{"compound": "O at an interstitial site in amorphous In-Ga oxide (In:Ga = 3:1 at. ratio)", "system": "at the position where it settles into a peroxide moiety at charge 0, one O bridging In atoms at 2.09 and 2.23 Å, the other bridging In atoms at 2.20 and 2.22 Å", "method": "HSE06 (relaxed in HSE06)", "remark": "a learned potential made the glass; not checked against measurements, and a related check on crystals missed; one site in one model", "effective electron–electron correlation energy U [eV]": -0.98}
{"compound": "Si vacancy near the interface of SiO2 on the (11-20) face of 4H-SiC", "system": "on the 4H-SiC side, 3.8 Å from interface 1, site with 4 C nearest neighbors", "method": "HISS", "remark": "one site in one model; the same calculation in HSE06 missed its lab check", "effective correlation energy U_eff at charge state -2 [eV]": 0.48, "effective correlation energy U_eff at charge state -3 [eV]": 0.60}
{"compound": "V_As near the interface of coherently strained In0.5Al0.5As on In0.5Ga0.5As(001)", "system": "z = 3.7 Å into In0.5Ga0.5As, with z = 0 at interface 1, site surrounded by 2 Ga and 2 In nearest neighbours", "method": "HISS", "remark": "one site in one model; the same calculation in HSE06 missed its lab check", "effective correlation energy U_eff at charge state +2 [eV]": -0.57, "effective correlation energy U_eff at charge state +1 [eV]": 1.40}
{"compound": "interstitial H near the interface of non-crystalline SiO2 on β-Ga2O3(-201)", "system": "0.1 Å into the β-Ga2O3 from interface 2, bonded to 1 O at charge +1, bonded to 1 Ga at charge -1", "method": "r²SCAN", "remark": "one site in one model; the H stays a proton, with its electrons on the stack's own atoms; its depth differs with its charge; the same calculation in HSE06 missed its lab check", "effective correlation energy U_eff at charge state 0 [eV]": -2.56}